## tetragonal strontium iridium hydride Sr₂IrH₅ in I4mm, tetragonal
HSE06 hybrid DFT results
remark: doubtful
conduction-band effective mass: 0.57 m0

## tetragonal Zn₄SSeTe₂ in I4̄2m, tetragonal
DFT (PBEsol) results
elastic Debye temperature θD: 257.3 K

## hexagonal lithium zinc arsenide in P6₃/mmc, hexagonal
PET-OMAD-S (machine-learned potential) results
stiffness matrix element C44: 35.08 GPa
Poisson's ratio (Voigt–Reuss–Hill average): 0.178
polycrystalline P-wave velocity: 4.953 km s⁻¹
aggregate shear-wave velocity VS: 3.099 km s⁻¹
elastic Debye temperature θD: 390.3 K

## FrBe2BO3F2 in R32, -1% biaxial strain in the (0001) plane
PET-MAD-S 1.6+D3(BJ) (machine-learned potential) results
volume: 13.9 Å³/atom

## monoclinic Mn₂HgSeTe₂ in Cm, monoclinic
HSE06 hybrid DFT results
remark: not the ground state
lowest ω_opt(Γ) (< 0 if imaginary): 33.49 cm⁻¹

## tetragonal Nb-Ni-Al compound NbNi₄Al₅ in P4/mmm, tetragonal
MACE-MPA-0 (machine-learned potential) results
stiffness matrix element C44: 124.0 GPa
Poisson's ratio (Voigt–Reuss–Hill average): 0.305
polycrystalline P-wave velocity: 6.798 km s⁻¹
aggregate shear-wave velocity VS: 3.602 km s⁻¹
elastic Debye temperature θD: 511.1 K

## orthorhombic Ga₂Al₂PSbAs₂ in Fmm2, orthorhombic
DFT-LDA results
formation energy: -0.35 eV atom⁻¹

## monoclinic lithium chromium molybdenum oxide Li₃CrMo₂O₆ in C2/m, monoclinic
PBEsol+DMFT results
remark: not the ground state
long-time d-shell moment in the paramagnet (maximum over sites): 2.386 μB
largest instantaneous d-shell moment m_inst: 2.652 μB

## rhombohedral bismuth chromium fluoride BiCrF₆ in R3̄, rhombohedral
r2SCAN+rVV10 results
volume: 13.9 Å³/atom

## trigonal K₆O₂Te in P3̄1m, trigonal
DD-r2SCANH+SOC results
theoretical minimum direct energy gap: 3.392 eV

## trigonal Re₃Se₄Te₂ in P3̄m1, trigonal
rVV10 results
remark: without LO-TO splitting
maximum zone-center phonon frequency (no LO-TO splitting): 207 cm⁻¹

## monoclinic Cd₅ZnTe₂S₂Se₂ in Cm, monoclinic
PET-OMat-S (machine-learned potential) results
polycrystalline shear modulus in the Voigt-Reuss-Hill approximation: 16.04 GPa
polycrystalline Young's modulus (Hill): 42.92 GPa
max. Γ phonon freq. (computed cell): 263.6 cm⁻¹
ΔH_mix relative to Cd₅ZnS₄Se₂ (Cm) and Cd₅ZnTe₄Se₂ (Cm): 21.86 meV per atom
Poisson's ratio (Voigt–Reuss–Hill average): 0.338
polycrystalline P-wave velocity: 3.552 km s⁻¹

## monoclinic Cu₂AlGaSe₂Te₂ in C2, monoclinic
r2SCAN meta-GGA results
conduction-band effective mass: 0.12 m0

## trigonal AlBNP in P3m1, trigonal, (0001) biaxial strain, ε = -1.5%
vdW-DF3-opt2 results
volume: 11.3 Å³/atom

## Zn3Mg in P63/mmc, on the lattice of Zn3Al
r2SCAN meta-GGA results
theoretical band gap Eg: 0.00 eV

## kesterite Cu₂ZnGeTe₄
HSE06 hybrid DFT results
volume: 27.5 Å³/atom

## tetragonal magnesium mercury sulfide MgHgS₂ in P4̄m2, tetragonal, uniaxially strained by -3% along [100]
r2SCAN meta-GGA results
remark: without LO-TO splitting
maximum zone-center phonon frequency (no LO-TO splitting): 351 cm⁻¹

## monoclinic Cs₄TeSeS₄ in Cm, monoclinic
DFT (PBEsol) results
remark: doubtful
static εr: 9.3

## tetragonal scandium ruthenium phosphide ScRu₂P₂ in I4/mmm, tetragonal
DFT (PBEsol) results
formation energy: -1.03 eV atom⁻¹

## hexagonal yttrium palladium aluminum silicide Y₃PdAl₃Si₂ in P6̄2m, hexagonal
r2SCAN meta-GGA results
formation energy: -0.86 eV atom⁻¹

## tetragonal V-Mo-Pd compound V₂MoPd in P4/nmm, tetragonal
r2SCAN meta-GGA results
density ρ: 8.857 g/cm³
mean nearest-neighbor separation: 2.610 Å
length of lattice vector a: 3.056 Å
unit cell dimension c: 12.22 Å
⟨d⟩ from the Pd site to its 14 NNs: 2.871 Å

## orthorhombic Nb-Mo-Pt-Al compound NbMoPtAl₅ in Pmm2, orthorhombic
TPSS results
mean density of states in a window of roughly ±0.2 eV centred on EF: 0.428 states/eV per atom

## monoclinic magnesium metagermanate in P2₁/m, monoclinic, (001) biaxial strain, ε = +2.4%
HSE06+D3 results
lowest ω_opt(Γ) (< 0 if imaginary): 86.85 cm⁻¹

## Tl2Ag2SeTe in P-6m2
HSE06 hybrid DFT results
formation energy: -0.29 eV atom⁻¹